{"compound": "CrB-type tantalum monoboride", "method": "HSE06 + spin-orbit coupling", "undoped Seebeck coefficient (c, 300 K) [μV/K]": -11, "undoped Seebeck coefficient (c, 600 K) [μV/K]": -21, "undoped Seebeck coefficient (c, 900 K) [μV/K]": -28}
{"compound": "Zn2Sn2SbAs3", "space_group": "C2", "system": "at 600 K", "method": "r2SCAN+rVV10", "frequency below which heat is carried (50%) [cm-1]": 36, "frequency below which heat is carried (90%) [cm-1]": 91}
{"compound": "ZnNi(CN)4 (zinc tetracyanonickelate)", "space_group": "P4_2/mcm, no. 132", "method": "DFT (r2SCAN)", "electronic permittivity": 2.68, "ionic permittivity": 0.77, "refractive index": 1.64, "birefringence": 0.135, "reflectance below the gap": 0.058, "electronic polarisability [Å³ per formula unit]": 15.2}
{"compound": "Ba3Sc4O9", "space_group": "R-3", "method": "DFT (r2SCAN)", "hole Frohlich coupling": 3.79, "hole polaron binding [meV]": 238, "hole polaron mass [m_e]": 3.8, "mean longitudinal polar phonon [meV]": 60}
{"compound": "BaZnCl4", "space_group": "Pbcn", "method": "hybrid DFT (HSE06)", "electronic permittivity": 2.86, "refractive index": 1.69, "birefringence": 0.017, "reflectance below the gap": 0.066, "electronic polarisability [Å³ per formula unit]": 15.3}
{"compound": "C14 TaCo2", "system": "at a temperature of 300 K", "method": "DFT (r2SCAN)", "remark": "metallic, and in good metals electrons carry most of the heat; the lattice part leaves out scattering by electrons, so may be too high", "lattice thermal conductivity within one 100 nm grain (a) [W/(m K)]": 5.4, "lattice thermal conductivity within one 100 nm grain (b) [W/(m K)]": 5.4, "lattice thermal conductivity within one 100 nm grain (c) [W/(m K)]": 5.9}
{"compound": "B1 Li2 Na1 O8 P2", "space_group": "P-1, no. 2", "system": "conduction-band electrons", "method": "r2SCAN + spin-orbit coupling", "Seebeck coefficient at 600 K (doping 1e+18 per cm³) [μV/K]": -512, "Seebeck coefficient at 600 K (doping 1e+19 per cm³) [μV/K]": -316, "Seebeck coefficient at 600 K (doping 1e+20 per cm³) [μV/K]": -138}
{"compound": "B1 O4 Sr1 Y1", "space_group": "Pnma, no. 62", "system": "p-type conduction", "method": "HSE06 + spin-orbit coupling", "Seebeck coefficient at 600 K (doping 1e+18 per cm³) [μV/K]": 774, "Seebeck coefficient at 600 K (doping 1e+19 per cm³) [μV/K]": 576, "Seebeck coefficient at 600 K (doping 1e+20 per cm³) [μV/K]": 378, "Seebeck coefficient at 600 K (doping 1e+21 per cm³) [μV/K]": 184}
{"compound": "Bi1 In1 La2 O7", "space_group": "Imma, no. 74", "method": "r2SCAN + spin-orbit coupling", "undoped Seebeck coefficient with scattering by density of states (900 K) [μV/K]": -769}
{"compound": "C5H4MgN2O5", "space_group": "P2_1, no. 4", "method": "r2SCAN and r2SCAN+rVV10", "remark": "signs depend on the cell's orientation", "ions' part of the Pockels coefficient (r63) [pm/V]": -1.11, "ions' part of the Pockels coefficient (r52) [pm/V]": -1.06, "ions' part of the Pockels coefficient (r41) [pm/V]": -0.41, "ions' part of the Pockels coefficient (r22) [pm/V]": 0.51, "ions' part of the Pockels coefficient (r43) [pm/V]": -0.04, "ions' part of the Pockels coefficient (r32) [pm/V]": -0.28}
{"compound": "PbB4O7", "space_group": "Pmn21", "method": "DFT (r2SCAN)", "highest polar longitudinal frequency [cm-1]": 1333}
{"compound": "spinel magnesium scandium sulfide", "system": "p-type conduction", "method": "r2SCAN + spin-orbit coupling", "Seebeck coefficient at 600 K (doping 1e+18 per cm³) [μV/K]": 687, "Seebeck coefficient at 600 K (doping 1e+19 per cm³) [μV/K]": 489, "Seebeck coefficient at 600 K (doping 1e+20 per cm³) [μV/K]": 296, "Seebeck coefficient at 600 K (doping 1e+21 per cm³) [μV/K]": 131}
{"compound": "Ag1 Cu2 Se4 Ta1", "space_group": "P-42m, no. 111", "system": "conduction-band electrons", "method": "r2SCAN + spin-orbit coupling", "Seebeck coefficient at 300 K (doping 1e+18 per cm³) [μV/K]": -533, "Seebeck coefficient at 300 K (doping 1e+19 per cm³) [μV/K]": -337, "Seebeck coefficient at 300 K (doping 1e+20 per cm³) [μV/K]": -166, "Seebeck coefficient at 300 K (doping 1e+21 per cm³) [μV/K]": -77}
{"compound": "minium (red lead)", "method": "r2SCAN + spin-orbit coupling", "undoped Seebeck coefficient with scattering by density of states (900 K) [μV/K]": -818}
{"compound": "Ca2NiTe4O10Cl2", "space_group": "P-1", "system": "at 300 K", "method": "r2SCAN+U", "cubic forces at classical thermal displacements percent of harmonic": 15, "four phonon percent of heat carrying phonons scattering": 15, "tunnelling percent of conductivity": 24}
{"compound": "La4 O12 Ti3", "space_group": "R-3, no. 148", "system": "O 1s core-level photoemission", "method": "hybrid DFT (HSE06)", "binding energy from the valence band top [eV]": 526.11}